Computed values

## Ni at the Σ3 (111)[1-10] symmetric tilt grain boundary in bcc W, 1.44 solute atoms per nm²
DFT (PBEsol) results
remark: the same calculation in r2SCAN missed its lab check
segregation energy at the most favorable segregation site, referenced to the lowest-energy bulk W site (negative means segregation is favorable): -1.86 eV